Crystal & Space group & Theory & Bulk/shear modulus ratio & Longitudinal sound velocity [km/s] & Transverse sound velocity [km/s] & Debye sound velocity v$_D$ [km/s] & Θ$_D$ [K] & Minimum lattice thermal conductivity κ$_{min}$ [W/mK] \\
\hline
RbFeSe$_2$ & C2/c & r2SCAN+rVV10 & 2.19 & 2.77 & 1.48 & 1.65 & 160 & 0.34 \\